Calculated properties

Q: What does r²SCAN give for a defect pair of phosphorus on the nitrogen site and fluorine on the nitrogen site in wurtzite GaN (space group #186) (charge +2, Cs symmetry, atom: the defect's P, with 4 Ga as neighbours)?
A: The largest eigenvalue of the on-site force-constant matrix (all other atoms held fixed) is 25.3 eV/Å², the middle eigenvalue of the on-site force-constant matrix with all other atoms held fixed is 19.4 eV/Å² and the smallest eigenvalue of the on-site force-constant matrix with all other atoms held fixed is 19.1 eV/Å².

Q: What does r²SCAN give for a defect pair of phosphorus on the silicon site and gallium on the silicon site in 4H-SiC (4H polytype, charge 0, Cs symmetry, atom: the defect's P, with 4 C as neighbours)?
A: The largest eigenvalue of the on-site force-constant matrix (all other atoms held fixed) is 32.9 eV/Å², the middle eigenvalue of the on-site force-constant matrix with all other atoms held fixed is 30.1 eV/Å² and the smallest eigenvalue of the on-site force-constant matrix with all other atoms held fixed is 29.6 eV/Å².